| Compound | Space group | Case | Theory | Incompressibility [GPa] |
|---|---|---|---|---|
| Pd$_{3}$Si | Pm-3m | using the Ni$_{3}$Si cell parameters | rev-vdW-DF2 | 717 |